Simulation summary

- reaction Nb(Cp)* → Nb(cyclo[CCHCHCHCH])* + H* on Si-terminated NbSi2(10-12): RPBE//rev-vdW-DF2 (remark: the barrier may be too low, as DFT didn't follow the whole path) E_TS − E_IS, with the adsorbed reactant as initial state 1.77 eV
- the reaction CO2* → CO* + O* on Mo(110) precovered with 10.7 CO per nm², 1.12 nm² cell: optB88-vdW//rev-vdW-DF2 (remark: the same calculation in rev-vdW-DF2 missed its lab check on clean surfaces' barriers; the saddle is mainly another motion than the bond's breaking) E_TS − E_IS, with the adsorbed reactant as initial state 0.57 eV, reverse barrier referenced to the products adsorbed separately 1.45 eV
- breakdown of CCHCHC(C)CHC already adsorbed on rhodium (211) into CCHCHCC* and CHC*: optB88-vdW//rev-vdW-DF2 (remark: the same calculation in rev-vdW-DF2 missed its lab check) E_TS − E_IS, with the adsorbed reactant as initial state 1.21 eV
- the reaction C2* → 2 C* on Al/Ni-terminated NiAl(110): r2SCAN+rVV10//rev-vdW-DF2 (remark: the same calculation in rev-vdW-DF2 missed its lab check; a much lower path may exist) E_TS − E_IS, with the adsorbed reactant as initial state 2.02 eV
- reaction TaCp(CO)* → Ta(Cp)* + CO* on Al-terminated Al3Ta(110): rev-vdW-DF2 (remark: this method missed its lab check; a much lower path may exist; an earlier saddle may be higher) E_TS − E_IS, with the adsorbed reactant as initial state 1.67 eV
- the reaction CH2CHCCH* → CH2CHCC* + H* on Mo/N-terminated β-Mo2N(001): optB88-vdW//rev-vdW-DF2 (remark: the same calculation in rev-vdW-DF2 missed its lab check; the program warned about an electronic state) E_TS − E_IS, with the adsorbed reactant as initial state 0.49 eV, transition-state energy relative to the gas-phase reactant -3.01 eV
- Ru(C2H4)F4(a) → RuF4(a) + C2H4(a) at the Al-terminated RuAl(100) surface: RPBE//rev-vdW-DF2 (remark: only an estimate, as no saddle converged) E_TS − E_IS, with the adsorbed reactant as initial state 0.79 eV
- the reaction TiCl* → Ti* + Cl* on N/Ti-terminated TiN(100): r2SCAN+rVV10//rev-vdW-DF2 (remark: the same calculation in rev-vdW-DF2 missed its lab check; the top lies below the separated reactants or products) E_TS − E_IS, with the adsorbed reactant as initial state 1.21 eV
- acac ligand loss from Al(acac)I* to form AlI* + acac* on the Al/Co-terminated (110) surface of CoAl, acac: acetylacetonate: r2SCAN+rVV10//rev-vdW-DF2 (remark: the same calculation in rev-vdW-DF2 missed its lab check; a pose with a barely broken bond is lower; the saddle has no imaginary mode on a rigid slab; DFT didn't follow the whole path; the slab's lower magnetic state isn't used) E_TS − E_IS, with the adsorbed reactant as initial state 0.95 eV
- loss of one H atom from adsorbed CH3CH2OH to the Ir(111) surface, leaving CH3CH2O* and H*: optB88-vdW//rev-vdW-DF2 (remark: the same calculation in rev-vdW-DF2 missed its lab check) E_TS − E_IS, with the adsorbed reactant as initial state 0.75 eV, transition-state energy relative to the gas-phase reactant -0.08 eV
- elementary step CH3CHCH2* → CH3CHCH* + H* at the Al/Sc-terminated (111) surface of Al3Sc: optB88-vdW//rev-vdW-DF2 (remark: the same calculation in rev-vdW-DF2 missed its lab check) E_TS − E_IS, with the adsorbed reactant as initial state 0.93 eV, transition-state energy relative to the gas-phase reactant 0.06 eV
- formation of CH3* and Cl* from adsorbed CH3Cl on (010)-oriented ScSi with Sc/Si surface termination (Miller indices for c < a < b): optB88-vdW//rev-vdW-DF2 (remark: the same calculation in rev-vdW-DF2 missed its lab check; the program warned about an electronic state) E_TS − E_IS, with the adsorbed reactant as initial state 0.08 eV